First-principles data

* α-cristobalite SiO2 (101) with silanol number αOH = 4.9 nm⁻² (single silanols), O atom (in a molecule with no bond to the surface; bonded to H and O; accepting an H bond from O, donating an H bond to O) of intact adsorbed H2O2, coverage 0.61 per nm²: r2SCAN ΔSCF on r2SCAN+rVV10 geometries (remark: its lab check passed, but had no case like this; less sure, as electrons probably drifted into a level that the hole pulls down) core-level O 1s binding energy (from the vacuum level of the adsorbate-free surface, calibrated to one measured line) 540.28 eV, core-level O 1s binding-energy shift (relative to the substrate's own line) 2.31 eV, final-state (screening) part of the O 1s shift (relative to the substrate's own line) 0.43 eV